First-principles data

According to DFT (r2SCAN), AgCuHgSnSe$_{4}$ (space group Ama2) has a DOS within ~0.4 eV of E$_{F}$ of 0.251 states/eV per atom and an energy relative to the ordered I$\bar{4}$ structure of 46.03 meV atom⁻¹.